Calculated properties

Calculations on UI2F (space group R3m) with r2SCAN+rVV10 yield an exfoliation energy of 14.3 meV/Å^2, an E_exf of 56 meV per atom and a single-layer ionization energy (IE) of 4.55 eV. With r2SCAN+rVV10, we obtain for SrSbS2F (space group P-1) an exfoliation energy of 22.6 meV/Å^2, an E_exf of 38 meV per atom, a single-layer ionization energy (IE) of 5.81 eV and an electron affinity EEA of the free-standing monolayer of 3.92 eV.